{"formula": "triclinic Mo13O33", "sg": "P1, #1", "xc": "r²SCAN+U", "theoretical minimum direct band gap [eV]": 0.58}
{"formula": "triclinic Ca2Sb2O6(O2)", "sg": "P-1, #2", "xc": "hybrid DFT (HSE06)", "theoretical minimum direct band gap [eV]": 4.54, "theoretical energy gap including spin-orbit interaction [eV]": 4.54, "theoretical direct gap Eg,dir with spin-orbit coupling included [eV]": 4.54}
{"formula": "YSCl", "sg": "Pmmn", "xc": "r²SCAN+rVV10", "theoretical minimum direct band gap [eV]": 3.25}
{"formula": "monoclinic Na2PmHoSe4", "sg": "P2/m, #10", "xc": "r²SCAN+rVV10", "remark": "4f levels left out", "theoretical minimum direct band gap [eV]": 2.10}
{"formula": "monoclinic Ca3Al2Sb4", "sg": "C2/c, #15", "xc": "hybrid DFT (HSE06)", "theoretical minimum direct band gap [eV]": 1.02, "theoretical energy gap including spin-orbit interaction [eV]": 0.81, "theoretical direct gap Eg,dir with spin-orbit coupling included [eV]": 0.93}
{"formula": "orthorhombic MnOF", "sg": "Imma, #74", "xc": "r²SCAN+U", "theoretical minimum direct band gap [eV]": 1.94}
{"formula": "Ba2CuAsO", "sg": "P21/m", "xc": "hybrid DFT (HSE06)", "theoretical minimum direct band gap [eV]": 1.20, "theoretical energy gap including spin-orbit interaction [eV]": 1.21}
{"formula": "2H-aluminium phosphide", "xc": "GW (G₀W₀@r²SCAN)", "theoretical minimum direct band gap [eV]": 3.59, "QP weight at the VBM": 0.77, "renormalisation factor Z at the conduction-band minimum": 0.80, "measured": "AlP (F-43m): smallest direct gap = 3.6 eV (298 K, at zone centre)"}